Q: What does r2SCAN+rVV10 give for the interface between Nb (110) and BaO (110) (remark: this method failed a lab check: a work of adhesion's change between two substrates)?
A: The work of separation is 1.76 J/m², the work of adhesion (at most twice the metal's surface energy) is 1.76 J/m² and the contact angle is 107 degrees.